{"compound": "Ca6CBi2O", "space_group": "Fm-3m", "method": "r²SCAN", "density [g/cc]": 4.77, "energy above the lowest-energy combination of other phases [meV per atom]": 22, "cohesive energy of the solid [eV/atom]": 3.99}
{"compound": "ordered RuIn0.5Ga2Al0.5", "space_group": "Pnnm", "method": "r²SCAN", "density [g/cc]": 7.12, "energy above the lowest-energy combination of other phases [meV per atom]": 79, "cohesive energy of the solid [eV/atom]": 4.09}